First-principles data

(2×1) phase of Cl-covered Si(001), reaction Si2H6(g) + Cl* → SiH3* + SiH3Cl(g) (exchange with a surface group; the two bonds swap partners) at a surface Si atom, slab model with a 2.36 nm² lateral cell
functional: transition-state theory on RPBE//r2SCAN+rVV10
remark: not checked against measurements
decadic logarithm of the rate per available site in 1/s, from the gas phase over the barrier, at 1 Torr and 400 °C: -23.7
decadic logarithm of the rate per available site in 1/s, from the gas phase over the barrier, at 1 Torr and 600 °C: -17.9
decadic logarithm of the rate per available site in 1/s, from the gas phase over the barrier, at 1 Torr and 800 °C: -14.2
decadic logarithm of the rate per available site in 1/s, from the gas phase over the barrier, at 1 Torr and 1000 °C: -11.6

α-cristobalite SiO2(101) with 4.9 F atoms per nm², ligand transfer F* + HI → I* + HF, which hands I to a top Si atom (originally bonded to 3 O and 1 F), periodic surface cell, 1.63 nm² in area
functional: transition-state theory on HSE06-D3(BJ)//r2SCAN+rVV10
remark: r2SCAN+rVV10 missed its lab check on barriers
log10 of the rate in s⁻¹ at which a free site reacts over the barrier with the gas at 1 Torr, 150 °C: -17.7
log10 of the rate in s⁻¹ at which a free site reacts over the barrier with the gas at 1 Torr, 250 °C: -13.9
log10 of the rate in s⁻¹ at which a free site reacts over the barrier with the gas at 1 Torr, 350 °C: -11.2
log10 of the first-order rate constant in s⁻¹ for reaction of the adsorbed reactant at 150 °C: -11.6
log10 of the first-order rate constant in s⁻¹ for reaction of the adsorbed reactant at 250 °C: -7.1
log10 of the first-order rate constant in s⁻¹ for reaction of the adsorbed reactant at 350 °C: -4.2